Calculated properties

r²SCAN run on yttrium tantalum oxide YTa7O19 (P-6c2, #188) finished: Y phonon band center = 145 1/cm, Ta phonon band center = 181 1/cm, O phonon band center = 462 1/cm
r²SCAN run on lanthanum rhodium silicide La2Rh3Si5 (Ibam, #72) finished: superconducting gap parameter Δ = 0.53 meV, relative width of the superconducting gap distribution = 50 %, superconducting London penetration depth = 98 nm, superconducting coherence length = 75 nm, γ (with electron-phonon mass enhancement) = 18 mJ/(K² mol of formula units), spin-summed density of states at the Fermi energy = 0.45 per eV per atom